SiS₂ (silicon(IV) sulfide) in I4₁22, #98, temperature: 300
functional: r²SCAN
lattice thermal conductivity along c at 300 K by the Boltzmann equation in r2SCAN: 5.92 W/(m K)

Cs₃Sc(BO₃)₂ in P2₁, #4, temperature: 300
functional: r²SCAN
lattice thermal conductivity along c at 300 K by the Boltzmann equation in r2SCAN: 0.38 W/(m K)

HfZr₂TiO₈ in P-1, #2, temperature: 300
functional: r²SCAN
lattice thermal conductivity along c at 300 K by the Boltzmann equation in r2SCAN: 6.69 W/(m K)

TaBO4 in I41/amd, temperature: 300
functional: r²SCAN
lattice thermal conductivity along c at 300 K by the Boltzmann equation in r2SCAN: 51.85 W/(m K)
ratio of the lattice thermal conductivity to the linear expansion at 300 K in r2SCAN: 14.99 MW/m

CdZn(CN2)2 in I212121, temperature: 300
functional: r²SCAN+rVV10
lattice thermal conductivity along c at 300 K by the Boltzmann equation in r2SCAN: 2.98 W/(m K)

BeI₂ (beryllium diiodide) in Ibam, #72, temperature: 300
functional: r²SCAN+rVV10
lattice thermal conductivity along c at 300 K by the Boltzmann equation in r2SCAN: 3.41 W/(m K)

Mg₂Ge₃O₈ in C2/m, #12, temperature: 300
functional: r²SCAN
lattice thermal conductivity along c at 300 K by the Boltzmann equation in r2SCAN: 24.44 W/(m K)

CaPdO₃ in Cmcm, #63, temperature: 300
functional: r²SCAN
lattice thermal conductivity along c at 300 K by the Boltzmann equation in r2SCAN: 20.55 W/(m K)
ratio of the lattice thermal conductivity to the linear expansion at 300 K in r2SCAN: 2.95 MW/m

Be₄TeS₃ in I-42m, #121, temperature: 300
functional: r²SCAN+rVV10
lattice thermal conductivity along c at 300 K by the Boltzmann equation in r2SCAN: 39.81 W/(m K)

InAlP₂ in P-4m2, #115, temperature: 300
functional: r²SCAN+rVV10
lattice thermal conductivity along c at 300 K by the Boltzmann equation in r2SCAN: 29.19 W/(m K)

LaCo₃O₆ in Cmcm, #63, temperature: 300
functional: r²SCAN
lattice thermal conductivity along c at 300 K by the Boltzmann equation in r2SCAN: 13.45 W/(m K)

Na2AuP in Cmcm, temperature: 300
functional: r²SCAN
lattice thermal conductivity along c at 300 K by the Boltzmann equation in r2SCAN: 1.46 W/(m K)

InIrS₃ in I4₁/amd, #141, temperature: 300
functional: r²SCAN+rVV10
lattice thermal conductivity along c at 300 K by the Boltzmann equation in r2SCAN: 5.95 W/(m K)

Al2Si2O7 in P21/c, temperature: 300
functional: r²SCAN
lattice thermal conductivity along c at 300 K by the Boltzmann equation in r2SCAN: 17.75 W/(m K)

WMoSe₂S₂ in P-6m2, #187, temperature: 300
functional: r²SCAN+rVV10
lattice thermal conductivity along c at 300 K by the Boltzmann equation in r2SCAN: 2.45 W/(m K)

HfGeO₄ (hafnium germanate) in Cmmm, #65, temperature: 300
functional: r²SCAN
lattice thermal conductivity along c at 300 K by the Boltzmann equation in r2SCAN: 25.13 W/(m K)

PdPt₃S₄ in P4₂/m, #84, temperature: 300
functional: r²SCAN
lattice thermal conductivity along c at 300 K by the Boltzmann equation in r2SCAN: 27.96 W/(m K)
rise in the lattice thermal conductivity in r2SCAN at 300 K with one isotope of each element: 10.4 %

CaSnO₃ (calcium tin oxide) in R-3, #148, temperature: 300
functional: r²SCAN
lattice thermal conductivity along c at 300 K by the Boltzmann equation in r2SCAN: 9.09 W/(m K)
lab value: CaSnO3 (Pnma): thermal conductivity = 0.0333 W/(cm K) (338.6 K, specimen density 5.08 g/cm3, 0.57% water absorption)

HfSeS₂ in P2₁/m, #11, temperature: 300
functional: r²SCAN+rVV10
lattice thermal conductivity along c at 300 K by the Boltzmann equation in r2SCAN: 1.59 W/(m K)

PbLaBi₃Si₃O₁₃ in P6₃, #173, temperature: 300
functional: r²SCAN
lattice thermal conductivity along c at 300 K by the Boltzmann equation in r2SCAN: 0.88 W/(m K)

HgS (mercuric sulfide) in Pnma, #62, temperature: 300
functional: r²SCAN+rVV10
lattice thermal conductivity along c at 300 K by the Boltzmann equation in r2SCAN: 0.91 W/(m K)

GaAsO₄ (gallium orthoarsenate) in Cmmm, #65, temperature: 300, grain: 20
functional: r²SCAN
lattice thermal conductivity along c at 300 K by the Boltzmann equation in r2SCAN: 41.18 W/(m K)

Os₃Al₂Ge₂Si in P-4n2, #118, temperature: 300
functional: r²SCAN
lattice thermal conductivity along c at 300 K by the Boltzmann equation in r2SCAN: 2.01 W/(m K)

ZnBeS₂ in I-42d, #122, temperature: 300
functional: r²SCAN+rVV10
lattice thermal conductivity along c at 300 K by the Boltzmann equation in r2SCAN: 22.05 W/(m K)